Calculated properties

crystal, system, functional, remark, binding energy (positive if bound) relative to interstitial H 4.8 Å into the GaN (Fermi level at the VBM of GaN) [eV], binding energy (positive if bound) relative to interstitial H 4.8 Å into the GaN (Fermi level at mid-gap of GaN) [eV], binding energy (positive if bound) relative to interstitial H 4.8 Å into the GaN (Fermi level at the CBM of GaN) [eV]
an N dangling bond (backed by three Ga) with added H near the interface of SiO2 on the polar faces of GaN, "1.0 Å into the GaN from interface 2, the N face, (000-1), of GaN against SiO2", r2SCAN, one site in one model; a lower structure may be missing; not checked against measurements, 2.41, 3.58, 3.30